Computed values

- Si3N4 on the polar faces of GaN, Ga atom (bonded to 3 N at 1.95 to 1.99 Å and 1 Ga at 2.84 Å; 1.9 Å from the defect's centre; 6.0 Å into the GaN from the interface at the Ga face (0001) of GaN) at an N vacancy (charge 0; spin moment 1 μB; 6.0 Å into the GaN from the interface at the N face (000-1) of GaN) in a stack: PBEsol ΔSCF on HSE06 geometries (remark: atoms' shifts narrowly missed their lab check; one small model of the interface) contribution of initial-state effects to the gallium 2p XPS shift compared with the same atom without the defect 0.31 eV, core-hole screening contribution to the Ga 2p shift with respect to the same atom in the absence of the defect -0.58 eV